Simulation summary

Q: What does r²SCAN give for an O atom (bonded to 2 In and 2 Zn; 3.44 Å from the defect) at interstitial H (charge +1; as a hydroxyl; nearest metals Ga at 2.5 Å, Zn at 2.6 Å, Zn at 2.7 Å, In at 2.7 Å and Zn at 3.1 Å) in a-InGaZnO4 (remark: not checked against measurements; a learned potential made the glass; without the cell's charged background, about 0.2 eV higher per unit of positive charge; with the core hole its sign may differ)?
A: The initial-state O 1s core-level binding energy shift relative to the O average in the defect-free film is 0.56 eV and the O 1s binding energy shift without final-state effects, relative to the same atom in the absence of the defect is 0.10 eV.